DFT results

Formula; Space group; System; Functional; Remark; Result
beta-Si₃N₄; No. 176; defect pair of a nitrogen vacancy defect and a carbon atom occupying a nitrogen lattice site (Vac(N)–C(N)), charge -1, spin 1/2, on the N site with 3 Si at a mean 1.73 Å and the N site with 3 Si at a mean 1.74 Å, about Cs symmetry, nucleus: N with 3 Si at 1.72 to 1.78 Å, 4.55 Å from the atom with the most spin; PBEsol on HSE06 geometries; -; "¹⁴N Fermi contact hyperfine constant 16.6 MHz; nitrogen-14 anisotropic hyperfine parameter (A∥ − a)/2 2.48 MHz; CQ(¹⁴N) -2.13 MHz; net spin within the atom's Voronoi cell 0.053 electrons"
Si₂N₂O; No. 36; defect pair of an oxygen vacancy defect and a boron atom occupying a silicon lattice site (Vac(O)–B(Si)), charge 0, spin 1/2, about C1 symmetry, nucleus: N with 3 Si at 1.72 to 1.73 Å, 1.73 Å from the atom with the most spin; r²SCAN on HSE06 geometries; in a test radical the isotropic part was over 25% off the all-electron value; "¹⁴N Fermi contact hyperfine constant 24.5 MHz; nitrogen-14 anisotropic hyperfine parameter (A∥ − a)/2 3.58 MHz"
aluminum nitride (AlN); -; interstitial nitrogen (Nᵢ), charge 0, spin 1/2, about Cs symmetry, nucleus: N with 4 Al at 1.86 to 1.91 Å, 2.8 Å from the atom with the most spin, mean of 2 alike; r²SCAN on HSE06 geometries; in a test radical the isotropic part was over 25% off the all-electron value; "¹⁴N Fermi contact hyperfine constant 3.36 MHz; nitrogen-14 anisotropic hyperfine parameter (A∥ − a)/2 1.07 MHz"
c-BN; -; nitrogen–boron divacancy (Vac(N)–Vac(B)), charge -1, spin 1/2, about Cs symmetry, nucleus: N with 3 B at 1.47 to 1.49 Å, 2.74 Å from the atom with the most spin, mean of 2 alike; DD-PBE0 on HSE06 geometries; -; "¹⁴N Fermi contact hyperfine constant 12.6 MHz; nitrogen-14 anisotropic hyperfine parameter (A∥ − a)/2 5.46 MHz; CQ(¹⁴N) -2.33 MHz; net spin within the atom's Voronoi cell 0.097 electrons"
gallium nitride (GaN); -; lithium atom occupying a gallium lattice site (Li(Ga)), charge +1, spin 3/2, about Cs symmetry, nucleus: N with 3 Ga at 1.91 to 1.92 Å and 1 Li at 1.95 Å, 3.35 Å from the atom with the most spin; PBEsol on HSE06 geometries; "a lower, rearranged state exists; the ground state is unsure"; "¹⁴N Fermi contact hyperfine constant 2.02 MHz; nitrogen-14 anisotropic hyperfine parameter (A∥ − a)/2 1.96 MHz; CQ(¹⁴N) -0.92 MHz; net spin within the atom's Voronoi cell 0.178 electrons"
Si; -; defect pair of nitrogen at an interstitial site and antimony at a substitutional site (Nᵢ–Sb(Si)), charge +1, spin 1/2, about Cs symmetry, nucleus: N with 3 Si at 1.73 to 1.77 Å, part of the defect, 1.73 Å from the atom with the most spin; r²SCAN on HSE06 geometries; "sensitive to the k-mesh; rough, as it's sensitive to the k-mesh; in a test radical the isotropic part was over 25% off the all-electron value"; "¹⁴N Fermi contact hyperfine constant 6.29 MHz; nitrogen-14 anisotropic hyperfine parameter (A∥ − a)/2 0.93 MHz"